Computed values

Within RPBE, rock-salt ScN (Fm-3m) is found to have an electronic DOS in a window of about ±0.2 eV centered on the Fermi energy of 0.021 states/eV per atom.
Within DFT (PBE), TiMoS<sub>4</sub> (No. 8) is found to have an electronic DOS in a window of about ±0.2 eV centered on the Fermi energy of 0.568 states/eV per atom.
HfTi<sub>2</sub>N<sub>2</sub>O (No. 107) was studied in DFT-LDA, where its electronic DOS in a window of about ±0.2 eV centered on the Fermi energy equals 0.466 states/eV per atom.
the (101) L10-ordered MnGa surface (thickness t = 10.9 Å) was studied in DFT (PBE), where its electronic DOS in a window of about ±0.2 eV centered on the Fermi energy equals 0.616 states/eV per atom, its spin polarization near the Fermi level equals -29.47 % and its highest spin moment of any atom equals 2.977 μ_B.
The (100) surface of Cu2TlSe2 (I4/mmm) (3.8 Å film) was studied in BLYP, where its electronic DOS in a window of about ±0.2 eV centered on the Fermi energy equals 0.303 states/eV per atom.
HfZrVTe<sub>6</sub> (No. 8) was studied in DFT (r2SCAN), where its electronic DOS in a window of about ±0.2 eV centered on the Fermi energy equals 0.364 states/eV per atom, its spin polarization near the Fermi level equals 47.56 % and its highest spin moment of any atom equals 1.822 μ_B.
the (10-10) TaAl surface (No. 166) (thickness t = 5.9 Å) was studied in DFT (PBE), where its electronic DOS in a window of about ±0.2 eV centered on the Fermi energy equals 0.897 states/eV per atom.
Within DFT (PBEsol), the (110) LiIn surface (No. 221) (thickness t = 14.2 Å) is found to have an electronic DOS in a window of about ±0.2 eV centered on the Fermi energy of 0.281 states/eV per atom.
Within optB88-vdW, an isolated sheet of ReSSe (No. 164) (3L) is found to have an electronic DOS in a window of about ±0.2 eV centered on the Fermi energy of 0.704 states/eV per atom.
the (11-20) WC-type niobium nitride surface (thickness t = 11.8 Å) was studied in DFT-LDA, where its electronic DOS in a window of about ±0.2 eV centered on the Fermi energy equals 0.425 states/eV per atom.
Within DFT (PBE), the (100) PtPdGeSi surface (No. 31) (thickness t = 7.2 Å) is found to have an electronic DOS in a window of about ±0.2 eV centered on the Fermi energy of 0.393 states/eV per atom.
Within DFT (PBE), the (110) CoCuAl<sub>2</sub> surface (No. 67) (thickness t = 6.4 Å) is found to have an electronic DOS in a window of about ±0.2 eV centered on the Fermi energy of 0.663 states/eV per atom.
Nb (Im-3m) was studied in DFT (PBEsol), where its electronic DOS in a window of about ±0.2 eV centered on the Fermi energy equals 1.447 states/eV per atom and its average v<sub>F</sub> equals 5.845 10⁵ m/s.
Ta<sub>2</sub>PdS<sub>6</sub> (No. 12) was studied in DFT (r2SCAN), where its electronic DOS in a window of about ±0.2 eV centered on the Fermi energy equals 0.092 states/eV per atom.
Within DFT (PBEsol), the (100) BaFe<sub>2</sub>PAs surface (No. 107) (thickness t = 5.8 Å) (remark: doubtful) is found to have an electronic DOS in a window of about ±0.2 eV centered on the Fermi energy of 1.232 states/eV per atom.
the (110) B2 iron monoaluminide surface (thickness t = 4.1 Å) was studied in DFT (PBE), where its electronic DOS in a window of about ±0.2 eV centered on the Fermi energy equals 0.985 states/eV per atom, its spin polarization near the Fermi level equals -47.16 % and its highest spin moment of any atom equals 2.253 μ_B.
Within BLYP, the (110) HfWCo surface (No. 69) (thickness t = 6.4 Å) is found to have an electronic DOS in a window of about ±0.2 eV centered on the Fermi energy of 1.073 states/eV per atom.
Within DFT (PBEsol), the (001) Zr<sub>2</sub>TaC<sub>2</sub>N surface (No. 139) (thickness t = 13.7 Å) is found to have an electronic DOS in a window of about ±0.2 eV centered on the Fermi energy of 0.341 states/eV per atom.
the (100) La<sub>3</sub>Sc surface (No. 44) (thickness t = 5.4 Å) was studied in DFT (r2SCAN), where its electronic DOS in a window of about ±0.2 eV centered on the Fermi energy equals 1.591 states/eV per atom.
the (0001) Ni<sub>2</sub>In<sub>3</sub> surface (No. 164) (thickness t = 15.8 Å) was studied in DFT-LDA, where its electronic DOS in a window of about ±0.2 eV centered on the Fermi energy equals 0.372 states/eV per atom.
Within DFT (PBE), the (100) lithium iron arsenide surface (No. 129) (thickness t = 5.7 Å) (remark: doubtful) is found to have an electronic DOS in a window of about ±0.2 eV centered on the Fermi energy of 0.802 states/eV per atom.
Within DFT (r2SCAN), a film, in (100) orientation, of RhCo (~8 Å slab cut parallel to {0001} of the hexagonal parent structure, with Al occupying the outermost Co sites) is found to have an electronic DOS in a window of about ±0.2 eV centered on the Fermi energy of 0.710 states/eV per atom, a spin polarization near the Fermi level of -23.48 % and a highest spin moment of any atom of 2.100 μ_B.
Within PBE+rVV10L, the (001) CrB-type calcium monosilicide surface (thickness t = 3.9 Å) is found to have an electronic DOS in a window of about ±0.2 eV centered on the Fermi energy of 1.215 states/eV per atom.
The (11-20) surface of HfNbCN (P3m1) (6.2 Å film) was studied in DFT (PBE), where its electronic DOS in a window of about ±0.2 eV centered on the Fermi energy equals 0.588 states/eV per atom.